r²SCAN gives orthorhombic ZrRh2Si (space group Cmcm, No. 63) a volume per atom of 15 A^3/atom.